Simulation summary

Within r2SCAN meta-GGA, Ni6CuGa5 [Cmmm] is found to have a spectral extent of optical hyperbolicity of 0.00 eV and an average interband contribution to Im(ε) in the 800–2500 nm range of 9.4. Within r2SCAN meta-GGA, MgRh2P [Cmcm] is found to have an imaginary part of the interband dielectric function at 3 eV of 11 and an imaginary part of the interband dielectric function at 5 eV of 7.9. Within r2SCAN meta-GGA, Pd5Pt3 [I-4m2] is found to have a partial DOS of Pd 4d states at E_F per eV and Pd atom of 1.37 and a partial DOS of Pt 5d states at E_F per eV and Pt atom of 1.64. Mn6(PO4)4·H2O [Cc] was studied in r²SCAN+U shifted to the HSE06 gap, where its direct optical absorption onset E_onset at 1 μm⁻¹ equals 5.79 eV, its computed absorption edge offset above E_g equals 1.10 eV, its direct optical absorption onset E_onset at 10 μm⁻¹ equals 7.03 eV, its 589 nm absorption coefficient due to k-conserving transitions equals 0.00 per μm and its photovoltaic efficiency limit of a 0.5 μm film from direct optical transitions equals 0.0 %. Within r²SCAN+rVV10, MgHfCl6 [P-31c] is found to have an energy separation between the two highest valence bands of 0.04 eV. Sr2TcO3N [Cmcm] was studied in r2SCAN meta-GGA, where its separation of the two highest valence bands in the VBM spin channel equals 0.00 eV. Within r2SCAN meta-GGA, Ba5Al5P [P-6m2] is found to have a 400–700 nm absorption cross section per volume of a sphere in water in the small-particle limit of 16 μm²/μm³ and a 700–1350 nm absorption cross section per volume of a sphere in water in the small-particle limit of 4.1 μm²/μm³. Within r2SCAN meta-GGA, Gd2CuZnAs2O2 [P-4m2] is found to have a magnetic moment of 0.00 μ_B/atom. ZrTi2Ni2Pd2As4 [Pm] was studied in r2SCAN meta-GGA, where its average Bader charge of Zr equals 1.61 e, its average Bader charge of Ti equals 1.46 e, its average Bader charge of Ni equals -0.15 e, its average Bader charge of Pd equals -0.42 e and its average Bader charge of As equals -0.85 e. RbNaPoCl6 [P312] was studied in HSE06 hybrid DFT, where its computed band gap E_g equals 4.60 eV. Ga2SiF6 [Fm-3m] was studied in r²SCAN + spin-orbit coupling, where its spin splitting of the valence band equals 0.00 meV, its valence-band spin-splitting strength α_v equals 0.00 eV Å, its spin splitting Δ_CB equals 0.00 meV and its spin-splitting strength α in the conduction band equals 0.00 eV Å. La2CuZn [P4/mmm] was studied in r2SCAN meta-GGA, where its V_zz at the La nucleus equals 1.20 ×10²¹ V/m², its La-site field-gradient asymmetry parameter equals 0.00, its La quadrupolar coupling magnitude equals 5.97 MHz, its highest La NQR frequency equals 1.28 MHz, its V_zz at the Cu nucleus equals -0.17 ×10²¹ V/m² and its Cu-site field-gradient asymmetry parameter equals 0.00.